First-principles data

crystal; space group; method; result
monoclinic intermetallic Zr₅Ru; No. 12; r2SCAN; "mean Bader effective charge QB of Zr 0.41 e; mean Bader effective charge QB of Ru -2.04 e"
orthorhombic thallium silver mercury fluoride TlAg₂HgF₈; No. 22; r2SCAN; net spin moment 0.00 μB/atom